formula, space group, functional, formation energy [eV per atom]
LaBiSbO6, P21/c, r²SCAN+rVV10, -2.15